DFT results

a-SiO<sub>2</sub> with a surface OH coverage of 4.1 per nm², (cyclopentadienyl)tris(dimethylamido)hafnium adsorbed on a full inhibitor layer of bis(dimethylamino)dimethylsilane (bound by SiMe2(NMe2)2 + H* → SiC4H12N* + C2H7N; 2.1 per nm²), 1.45 nm² cell | transition-state theory on ωB97M-V//r2SCAN+rVV10 (remark: not checked against measurements; one patch of a glass that a learned potential made; the slab has a lower form; with estimated vibrations) | Arrhenius activation energy E<sub>a</sub>,des for desorption of the intact molecule, T = 250 °C: 0.82 eV | log10 of the first-order rate constant for molecular desorption in s⁻¹ at 150 °C: 9.4 | log10 of the first-order rate constant for molecular desorption in s⁻¹ at 250 °C: 11.3 | log10 of the first-order rate constant for molecular desorption in s⁻¹ at 350 °C: 12.5
transition state of the gas-phase reaction MoOF4 + B(OH)(OSiH3)2 → Mo(OB(OSiH3)2)(OH)F4, singlet path; second reactant: a molecular model of boron's hydroxyl; surface modeled: silica | ωB97X-V | bond-breaking H···O distance: 1.33 Å | Mayer bond order for the H-O bond being cleaved: 0.29 | d(Mo–O) of the forming bond: 2.05 Å | Mayer bond order of the forming Mo-O bond: 0.63 | d(H–O) of the forming bond: 1.13 Å | Mayer bond order of the forming H-O bond: 0.59
4H-SiC (P63mc), La on Si's site, 4H polytype, quasi-cubic (k) Si site, charge -1, no free-carrier scattering, 1e20 defects/cm³, averaged over directions | PBEsol (partly with r2SCAN force constants) + T-matrix and Boltzmann transport (remark: the same calculation in r2SCAN missed its lab check on dopants that give free carriers; the defect's scattering is probably a little low; from a small supercell, whose images affect the defect strongly) | lattice thermal conductivity κ<sub>L</sub> at 200 K: 159 W m-1 K-1 | lattice thermal conductivity κ<sub>L</sub> at 400 K: 99.5 W m-1 K-1 | lattice thermal conductivity κ<sub>L</sub> at 600 K: 75.0 W m-1 K-1
one Cl atom replacing one O atom in amorphous In-Zn oxide (In:Zn atomic ratio 5:1), charge -1, as a chloride ion, with two electrons trapped near it, with Cl bonded to In at 2.67 Å, In at 2.72 Å, In at 2.72 Å, In at 2.78 Å | r2SCAN (remark: a learned potential made the glass; in a larger cell the conduction band may take its electrons) | wavenumber of the highest harmonic normal mode of the defect in a frozen host: 262 1/cm | AIM charge q(Cl) of that atom: -0.69 e
bare Ru(0001), bis(ethylcyclopentadienyl)ruthenium adsorbed on a full inhibitor layer of butanethiol (bound by BuSH → C4H9S* + ½ H2; 5.7 per nm²), 1.57 nm² cell | optB88-vdW//r2SCAN+rVV10 (remark: not checked against measurements) | non-dissociative adsorption energy (negative if bound): -0.75 eV
amorphous gallium zinc oxide with an atomic Ga:Zn ratio of 2:1, Ga atom (bonded to 4 O at 1.81 to 1.87 Å), defect-free, quenched sample 2 | r2SCAN (remark: such values missed their lab check; a learned potential made the glass) | NQCC C_Q for Ga-71: 16.0 MHz | η (EFG): 0.31
gaseous ZnI, name: zinc monoiodide | B2GP-PLYP-D3(BJ)//ωB97X-D3(BJ) (remark: not checked against measurements) | vertical ionization potential: 8.31 eV | AIE: 8.28 eV | adiabatic electron affinity (AEA): 2.27 eV
SiO2 on Si(001) (model 3), Si atom (bonded to 1 O at 1.66 Å and 3 Si at 2.37 to 2.61 Å; 1.4 Å from the defect's centre; 0.9 Å into the Si from the interface) at an O vacancy (charge 0; 0.4 Å into the Si from the interface) in a stack | r2SCAN ΔSCF on HSE06 geometries (remark: atoms' shifts narrowly missed their lab check; one small model of the interface; the frozen core made Si's shifts 12% too large in test molecules) | Si 2p BE shift vs. the same atom without the defect: -0.63 eV
a free-standing (100) film of 6 cation layers cut from polar orthorhombic (Pca21) ZrO2, polar axis c, at -1.5% biaxial strain, bare | HSE06 on r2SCAN+rVV10 geometries (remark: not checked against measurements; the k-mesh can miss a band edge) | electron affinity from the bulk CBM, averaged over both surfaces: 3.14 eV
RuAl (CsCl type) (1 1 1) APB, Al-rich, displacement vector 1/2[1 -1 1] | LAK + Landauer transport (remark: the same calculation in r2SCAN missed its lab check on pure metals' clean boundaries) | RA: 1.48 fΩ m² | mean electron reflection probability: 67.2 % | G/A (Landauer): 0.4556 ×10¹⁵ S/m²
melt-quenched amorphous InGaZnO<sub>4</sub> (quench rate 270 K/ps), O atom (bonded to 1 Ga and 3 Zn; 1.71 Å from the defect) at interstitial H (charge +1; as a hydroxyl; nearest metals Ga at 2.3 Å, Zn at 2.5 Å, Zn at 2.6 Å, Ga at 2.6 Å and Zn at 2.8 Å) | LAK on r2SCAN geometries (remark: such values missed their lab check; a learned potential made the glass; includes a lasting rearrangement of the glass) | ¹⁷O quadrupole coupling C_Q (eQV_zz/h): -1.49 MHz
water interstitial (H2O or 2 OH) in amorphous In-Ga-Zn oxide of atomic ratio In:Ga:Zn = 2:1:2, mean over sites beside voids, Fermi level at the conduction band minimum, against water vapour | DD-PBE0 (remark: a learned potential made the glass; not checked against measurements, and a related check on crystals missed; without dispersion) | formation energy (charge 0, as two hydroxyls): -0.71 eV | formation energy (charge 0, as a whole molecule): -0.51 eV
splitting of chemisorbed SiCl<sub>2</sub>I into adsorbed SiCl<sub>2</sub> and an iodine adatom on Si-terminated TaSi<sub>2</sub>(10-12) | harmonic transition-state theory on r2SCAN+rVV10//rev-vdW-DF2 (remark: the same calculation in rev-vdW-DF2 missed its lab check on barriers) | log10 of the forward rate coefficient in s⁻¹ at 200 °C: 11.8 | log10 of the forward rate coefficient in s⁻¹ at 300 °C: 11.9 | log10 of the forward rate coefficient in s⁻¹ at 400 °C: 12.0
gas-phase reaction Nb(NEtMe)5 + H2O → Nb(NEtMe)4(OH) + HNEtMe | transition-state theory on PBE0-D3(BJ) (remark: not checked against measurements; the reactants first form a complex; the barrier from the reactants' complex may be much higher) | base-10 logarithm of the per-molecule reaction rate in s⁻¹ at 200 °C and p(co-reactant) = 100 Pa: 1.6 | base-10 logarithm of the per-molecule reaction rate in s⁻¹ at 300 °C and p(co-reactant) = 100 Pa: 1.6 | base-10 logarithm of the per-molecule reaction rate in s⁻¹ at 400 °C and p(co-reactant) = 100 Pa: 1.7
H_i in a-In-Ga-Zn-O (In:Ga:Zn = 2:2:1), 168-atom sample no. 5 | HSE06 (relaxed in HSE06) + transition-state theory with r2SCAN prefactors (remark: a learned potential made the glass; the activation energy is too high, to judge by measurements) | log10 D (cm²/s) at 100 °C, q = +1: -17.9 | log10 D (cm²/s) at 200 °C, q = +1: -14.3 | log10 D (cm²/s) at 300 °C, q = +1: -11.9 | log10 D (cm²/s) at 400 °C, q = +1: -10.3
reaction Sc(Me-amd)Cp2(g) + 4 Al(CH3)3(g) → Al3Sc(s) + AlCp(g) + CpH(g) + CH3NCCH2(g) + 6 C2H4(g) + HCN(g) + 7 H2(g), Me-amd: N,N'-dimethylacetamidinate | ωB97M-V with measured sublimation enthalpies and rev-vdW-DF2's formation energy of the solid (remark: this method missed its lab check) | reaction enthalpy at 298 K: 12.59 eV